{"compound": "Co3B", "space_group": "Pnma", "system": "(101) surface", "method": "r2SCAN meta-GGA", "work function Φ [eV]": 4.48}